DFT results

compound; space group; functional; V/N [Å3/atom]
MnTi2S6; C2/m, #12; rVV10; 19.1